Computed values

| Crystal | Symmetry | System | Theory | Remark | Result |
|---|---|---|---|---|---|
| Zn on Hf's site in free-standing monolayer 1T-HfS2 | - | - | r²SCAN+rVV10 | one charge is never the lowest in HSE06 (negative U); such values missed their lab check | transition level above valence band (+2/+1) 0.17 eV; transition level below conduction band (+2/+1) 1.45 eV; transition level relative to the vacuum level (+2/+1) -6.54 eV; transition level above valence band (+1/0) -0.19 eV; transition level below conduction band (+1/0) 1.81 eV; transition level relative to the vacuum level (+1/0) -6.90 eV |
| HfZrO4 (HZO) | Pc | complex of Y at the Hf position and a missing O atom, ordered alloy, ground-state structure in each charge state | r2SCAN meta-GGA | its two charges lie on unlike sites or axes; not checked against measurements | transition level above valence band (0/-1) 3.55 eV; pressure coefficient of the transition level's height above the valence band (0/-1) 3 meV/GPa; pressure coefficient of the transition level's depth below the conduction band (0/-1) 10 meV/GPa |
| ZnTe (zinc telluride) | - | Sb at the Zn position, energetically preferred configuration in each charge state | DD-r²SCAN | not checked against measurements | transition level above valence band (+2/+1) 0.18 eV; pressure coefficient of the transition level's height above the valence band (+2/+1) -14 meV/GPa; pressure coefficient of the transition level's depth below the conduction band (+2/+1) 119 meV/GPa |
| single Pt atom inserted into an amorphous SiCN:H network with 39 at.% H | - | ensemble mean over amorphous models, lowest-energy site in each | PBEsol on r²SCAN geometries | not checked against measurements; the glass is a bond-switching model | transition level above valence band (+2/0) 0.42 eV; transition level above valence band (0/-1) 2.86 eV |
| tetragonal GaAlSb2 | P-4m2 | Ge at the Al position, alloy with an ordered atomic arrangement | DD-RSH-CAM + a hydrogenic model with r²SCAN's band mass | spin-orbit coupling matters here, and is left out; not converged with the cell's size; this method missed its lab check | transition level above valence band (+1/0) 1.15 eV; transition level below conduction band (+1/0) 0.01 eV |
| zinc-blende InP | F-43m | In on P's site, net spin 2 μB at charge 0 and 1 μB at charge -1 | HSE06 hybrid DFT | - | transition level above valence band (0/-1) 1.00 eV; transition level below conduction band (0/-1) 0.35 eV |
| ZnO (zinc oxide) | - | complex of Cu at the Zn position and Sn at the Zn position, energetically preferred configuration in each charge state | DD-r²SCAN | its two charges lie on unlike sites or axes; not checked against measurements | transition level above valence band (+2/+1) 2.37 eV; pressure coefficient of the transition level's height above the valence band (+2/+1) -4 meV/GPa; pressure coefficient of the transition level's depth below the conduction band (+2/+1) 20 meV/GPa |
| ZrSiO4 | I41/amd | Pd on Si's site | G0W0@r²SCAN + r²SCAN relaxation energies | less sure for a partly filled d or f shell; the host's gap may be too narrow; not converged with the cell's size; not checked against measurements | transition level above valence band (+1/0) 1.62 eV; transition level above valence band (0/-1) 2.51 eV; transition level above valence band (-1/-2) 3.95 eV; transition level above valence band (-2/-3) 5.17 eV |
| β-Ga2O3 | C2/m | Li on Ga's site next to Sn on Ga's site, in its lowest form at each charge | DD-r²SCAN | not checked against measurements | transition level above valence band (0/-1) 1.98 eV; pressure coefficient of the transition level's height above the valence band (0/-1) -2 meV/GPa; pressure coefficient of the transition level's depth below the conduction band (0/-1) 47 meV/GPa |
| anatase (titanium dioxide) | - | N at the O position, spin-polarized, total moment 1 μB at charge state +4 and 2 μB at charge state +3, not the lowest-energy structure but a metastable one at charge state +4 | r2SCAN meta-GGA | it has rearranged away from the named sites; one charge is never the lowest (negative U); this method missed its lab check | transition level above valence band (+4/+3) 1.51 eV; transition level below conduction band (+4/+3) 1.01 eV |
| 4H-silicon carbide | P6_3mc | complex of B at the Si position and a missing Si atom, energetically preferred configuration in each charge state | DD-r²SCAN | the spin is unsure; the pair may not be bound; not checked against measurements | transition level above valence band (-1/-2) 1.96 eV; pressure coefficient of the transition level's height above the valence band (-1/-2) -4 meV/GPa; pressure coefficient of the transition level's depth below the conduction band (-1/-2) 7 meV/GPa |
| monoclinic As2Se3 (arsenic triselenide) | C2/m | interstitial Co | r²SCAN+rVV10 with HSE06 band edges | a lower state may be missing; less sure for a partly filled d or f shell; a charge may not be stable; this method missed its lab check | transition level above valence band (0/-1) 1.04 eV; transition level below conduction band (0/-1) 0.02 eV |
| Sb adatom on a freestanding 1T-phase ZrS2 monolayer | - | - | HSE06 hybrid DFT | such values missed their lab check | transition level above valence band (+2/+1) 0.96 eV; transition level below conduction band (+2/+1) 1.09 eV; transition level relative to the vacuum level (+2/+1) -6.15 eV; transition level above valence band (+1/0) 1.59 eV; transition level below conduction band (+1/0) 0.47 eV; transition level relative to the vacuum level (+1/0) -5.52 eV |
| orthorhombic MgZnO2 | Pmc2_1 | interstitial Mo, alloy with an ordered atomic arrangement | HSE06 hybrid DFT | a lower state may be missing; the guest may have taken a host atom's site; less sure for a partly filled d or f shell; a charge may not be stable; the host's gap may be too narrow; this method missed its lab check | transition level above valence band (+4/+3) 1.92 eV; transition level below conduction band (+4/+3) 1.94 eV |
| cubic La2O3 | Ia-3 | Si on O's site | r²SCAN with HSE06 band edges | r2SCAN misplaces the host's 4f levels; an unsure finite-size correction; the host's gap may be too narrow | transition level above valence band (+5/+4) 2.91 eV; transition level below conduction band (+5/+4) 2.02 eV |
| monoclinic ScAl7N8 | Cm | Na at the Sc position, alloy with an ordered atomic arrangement | DD-RSH-CAM | - | transition level above valence band (+4/+1) 0.85 eV; transition level below conduction band (+4/+1) 5.16 eV; transition level above valence band (+1/0) 1.74 eV; transition level below conduction band (+1/0) 4.26 eV; transition level above valence band (0/-1) 2.25 eV; transition level below conduction band (0/-1) 3.76 eV |
| monoclinic hafnium oxide | - | complex of Si at the Hf position and interstitial H, total magnetic moment 1 μB for q = 0 and 0 μB for q = -1 | HISS | one charge is never the lowest (negative U); this method missed its lab check | transition level above valence band (0/-1) 2.92 eV; transition level below conduction band (0/-1) 3.66 eV |
| diamond (carbon) | - | interstitial B, total magnetic moment 1 μB for q = 0 and 0 μB for q = -1 | HISS | the same atoms are lower as another defect; may be a broken-symmetry spin state; it has rearranged away from the named sites; this method missed its lab check | transition level above valence band (0/-1) 3.32 eV; transition level below conduction band (0/-1) 2.69 eV |
| monoclinic InGaZnO4 (IGZO) | P2/m | complex of N at the O position and antisite Zn on the Ga sublattice, ordered cations, at the O site with nearest neighbours 2 Ga + 2 Zn (d_avg = 2.03 Å), spin moment 1 μB in the -1 charge state and 0 μB in the -2 charge state | HISS | the pair isn't bound at some charges; this method missed its lab check | transition level above valence band (-1/-2) 3.33 eV; transition level below conduction band (-1/-2) 0.71 eV |
| one additional Ag atom in an amorphous SiO2 network carrying one OH group per six Si atoms | - | ensemble mean over amorphous models, lowest-energy site in each | r²SCAN+rVV10 on r²SCAN geometries | not checked against measurements; the glass is a bond-switching model; an electronic state is unsure; inside a band | transition level above valence band (+2/+1) -0.82 eV |
| tetragonal strontium titanate | - | Cu at the Ti position, total magnetic moment 2 μB for q = -1 and 1 μB for q = -2 | r2SCAN meta-GGA | depends on the cell's size; may include a distortion of the host itself; this method missed its lab check | transition level above valence band (-1/-2) 1.20 eV; transition level below conduction band (-1/-2) 1.11 eV |
| hafnon (hafnium silicate) | - | complex of B at the Si position and Ti at the Hf position, energetically preferred configuration in each charge state | r2SCAN meta-GGA | the pair may not be bound; not checked against measurements | transition level above valence band (-2/-3) 5.67 eV; pressure coefficient of the transition level's height above the valence band (-2/-3) 44 meV/GPa; pressure coefficient of the transition level's depth below the conduction band (-2/-3) -19 meV/GPa |
| CuAu-ordered GaAlAs2 | P-4m2 | interstitial Fe, an ordered alloy | DD-RSH-CAM | a lower state may be missing; a less sure level; may be too deep; less sure for a partly filled d or f shell; this method missed its lab check | transition level above valence band (+1/0) 1.94 eV; transition level below conduction band (+1/0) 0.07 eV |
| cubic InAl3P4 | P-43m | Co at the Al position, alloy with an ordered atomic arrangement | HSE06 hybrid DFT | less sure for a partly filled d or f shell; the host's gap may be too narrow; this method missed its lab check | transition level above valence band (+1/0) 0.12 eV; transition level below conduction band (+1/0) 2.28 eV; transition level above valence band (0/-1) 0.38 eV; transition level below conduction band (0/-1) 2.03 eV |
| tetragonal InAlP2 | P-4m2 | interstitial As | G0W0@r²SCAN + r²SCAN relaxation energies | a lower state may be missing; not converged with the cell's size; not checked against measurements | transition level above valence band (+1/0) 1.21 eV; transition level above valence band (0/-1) 1.71 eV |
| stibnite (antimony trisulfide) | - | interstitial F | r²SCAN+rVV10 with HSE06 band edges | a lower state may be missing; an unsure finite-size correction; the guest may have taken a host atom's site | transition level above valence band (+5/+3) 0.42 eV; transition level below conduction band (+5/+3) 1.41 eV |
| CdTe (cadmium telluride) | - | Ir at the Cd position | DD-RSH-CAM | spin-orbit coupling matters here, and is left out; less sure for a partly filled d or f shell; a charge may not be stable | transition level above valence band (+2/0) 0.19 eV; transition level below conduction band (+2/0) 1.78 eV |
| beta-silicon nitride | - | complex of O at the N position and interstitial O, N site surrounded by 3 Si atoms averaging 1.73 Å away, m_tot(q = 0) = 1 μB, m_tot(q = -1) = 0 μB | HISS | this method missed its lab check | transition level above valence band (0/-1) 1.77 eV; transition level below conduction band (0/-1) 4.86 eV |
| α-TeO2 | P41212 | Ir on Te's site | HSE06 hybrid DFT | spin-orbit coupling matters here, and is left out; less sure for a partly filled d or f shell; a charge may not be stable; the host's gap may be too narrow | transition level above valence band (-1/-2) 2.68 eV; transition level below conduction band (-1/-2) 1.52 eV; transition level above valence band (-2/-3) 2.72 eV; transition level below conduction band (-2/-3) 1.47 eV |
| Si (silicon) | - | complex of a substitutional B dopant and a Si self-interstitial, total magnetic moment 0 μB for q = +1 and 1 μB for q = 0 | HSE06 hybrid DFT | one charge is never the lowest (negative U) | transition level above valence band (+1/0) 0.98 eV; transition level below conduction band (+1/0) 0.16 eV |
| rhombohedral Pb2ZrTiO6 (PZT 50/50) | R3m | Fe at the Pb position, lattice site of multiplicity 3 and Wyckoff letter a, bonded to 9 O, bond lengths averaging 2.77 Å | DD-RSH-CAM | a lower state may be missing; less sure for a partly filled d or f shell; a charge may not be stable; this method missed its lab check | transition level above valence band (0/-1) 3.27 eV; transition level below conduction band (0/-1) 1.15 eV |
| zincblende SiGe | - | complex of P at the Si position and a missing Ge atom, ordered alloy, total magnetic moment 1 μB for q = 0 and 0 μB for q = -1 | HISS | the same atoms are lower as another defect; this method missed its lab check | transition level above valence band (0/-1) 0.75 eV; transition level below conduction band (0/-1) 0.60 eV |